TaIr in Pmma, As substituting for Ir (site 1 of 2), 1 in 12 by DFT (PBEsol) => energy of substitution 1.3 eV
orthorhombic Pt5Al intermetallic in Cmmm, No. 65, Ni_Pt (site 1 of 3), 1 out of 30 by r2SCAN meta-GGA => energy of substitution -0.3 eV
AlB2-type vanadium diboride in P6/mmm, No. 191, Hf_V, 1 out of 8 by r2SCAN meta-GGA => energy of substitution 0.0 eV
W3MoS2Te6 in Pmm2, Nb substituting for W (site 3 of 3), 1 in 6 by rVV10 => energy of substitution -1.0 eV
tetragonal palladium(II) selenide in P42/m, No. 84, Be_Pd (site 1 of 3), 1 out of 16 by r2SCAN meta-GGA => energy of substitution 0.2 eV
trigonal niobium molybdenum nitride (NbMoN) in P3m1, No. 156, Sn_Nb, 1 out of 9 by SevenNet-l3i5 (machine-learned potential) => energy of substitution 1.2 eV
cubic barium bismuth oxide (Ba3BiO) in Pm-3m, No. 221, Ge_Bi, 1 out of 8 by HSE06 hybrid DFT (remark: doubtful) => energy of substitution 0.9 eV
L12 TaRh3, Mo_Ta, 1 out of 8 by BEEF-vdW (remark: doubtful: it includes the strain energy of another functional's geometry) => energy of substitution 1.6 eV